Computed values

crystal, space group, case, functional, remark, result
Co, Fm-3m, "(111) surface, 15.9 Å film", DFT (PBEsol), doubtful, electronic density of states near the Fermi level (within about 0.2 eV) 2.267 states/eV per atom
NiPt, R-3m, "(10-10)-oriented surface, 6.2 Å slab", DFT (LDA), -, electronic density of states near the Fermi level (within about 0.2 eV) 1.866 states/eV per atom; spin polarization around the Fermi energy -37.54 %; largest on-site spin moment 0.715 Bohr magnetons
RuCoGeSi, P2_1, "(100)-oriented surface, 4.6 Å slab", DFT (PBEsol), -, electronic density of states near the Fermi level (within about 0.2 eV) 0.958 states/eV per atom; spin polarization around the Fermi energy -23.85 %; largest on-site spin moment 0.497 Bohr magnetons
HfWO4, P4/mmm, "(101)-oriented surface, 11.5 Å slab", DFT (PBEsol), -, electronic density of states near the Fermi level (within about 0.2 eV) 0.568 states/eV per atom
MnP-type NiSi, -, "(100)-oriented surface, 7.8 Å slab", DFT (PBE), -, electronic density of states near the Fermi level (within about 0.2 eV) 0.564 states/eV per atom
Cu3Sn, P6_3/mmc, -, DFT (PBE), -, electronic density of states near the Fermi level (within about 0.2 eV) 0.246 states/eV per atom
B2 MgAu, Pm-3m, "(110) surface, 6.9 Å film", DFT (LDA), -, electronic density of states near the Fermi level (within about 0.2 eV) 0.357 states/eV per atom
Ge7C, Cm, "(010)-oriented surface, 9.5 Å slab", PBE+D3, -, electronic density of states near the Fermi level (within about 0.2 eV) 0.243 states/eV per atom